trigonal Cs3AgHg2F9 (P-3m1, No. 164) by DFT-r2SCAN -> net magnetization 0.0 Bohr magnetons per atom
monoclinic Rb3U2NpSe6 (C2/m, No. 12) by r²SCAN+rVV10 -> net magnetization 0.0 Bohr magnetons per atom
tetragonal CaMg14CoO16 (P4/mmm, No. 123) by r²SCAN+U -> net magnetization 0.0 Bohr magnetons per atom
rhombohedral KLi6ZrO6 (R-3m, No. 166) by DFT-r2SCAN -> net magnetization 0.1 Bohr magnetons per atom
orthorhombic FrFeTe2 (Immm, No. 71) by r²SCAN+rVV10 -> net magnetization 0.0 Bohr magnetons per atom
hexagonal Ta4Co3 (P6/mmm, No. 191) by DFT-r2SCAN -> net magnetization 0.0 Bohr magnetons per atom
monoclinic RbCdNiCl6 (C2, No. 5) by r²SCAN+U+rVV10 -> net magnetization 0.0 Bohr magnetons per atom
CsCeTe2 (P63/mmc) by r²SCAN+rVV10 -> net magnetization 0.0 Bohr magnetons per atom
tetragonal europium orthovanadate (I41/amd, No. 141) by DFT-r2SCAN -> net magnetization 1.0 Bohr magnetons per atom
triclinic FeAlW2O8 (P-1, No. 2) by r²SCAN+U -> net magnetization 0.0 Bohr magnetons per atom
tetragonal ZrTi2InB (P4/mmm, No. 123) by DFT-r2SCAN -> net magnetization 0.0 Bohr magnetons per atom
monoclinic Li3Ti3VO8 (C2/m, No. 12) by r²SCAN+U -> net magnetization 0.0 Bohr magnetons per atom
orthorhombic Sr7In3O2 (Cmmm, No. 65) by DFT-r2SCAN -> net magnetization 0.0 Bohr magnetons per atom
monoclinic Ag5Cr2F12 (C2/m, No. 12) by r²SCAN+U -> net magnetization 0.0 Bohr magnetons per atom
monoclinic V2Cu (P21/m, No. 11) by DFT-r2SCAN -> net magnetization 0.0 Bohr magnetons per atom
monoclinic La2AlCrS6 (P21/c, No. 14) by DFT-r2SCAN -> net magnetization 0.3 Bohr magnetons per atom
hexagonal Y6IrSn2 (P-62m, No. 189) by DFT-r2SCAN -> net magnetization 0.2 Bohr magnetons per atom
monoclinic AgCr2S4 (C2/m, No. 12) by DFT-r2SCAN -> net magnetization 0.7 Bohr magnetons per atom
orthorhombic TiV2Au (Ama2, No. 40) by DFT-r2SCAN -> net magnetization 0.0 Bohr magnetons per atom
monoclinic Ni2CoSe4 (Cm, No. 8) by DFT-r2SCAN -> net magnetization 0.0 Bohr magnetons per atom
C18H10Cl8CuF4N2S2 (P-1) by r²SCAN+rVV10 -> net magnetization 0.0 Bohr magnetons per atom
tetragonal Fe8Zn (I4/mmm, No. 139) by DFT-r2SCAN -> net magnetization 2.3 Bohr magnetons per atom
Ba2Mg4Zn3Al (P-4m2) by DFT-r2SCAN -> net magnetization 0.1 Bohr magnetons per atom
orthorhombic Sc11Mg9Pd4 (Cmmm, No. 65) by DFT-r2SCAN -> net magnetization 0.0 Bohr magnetons per atom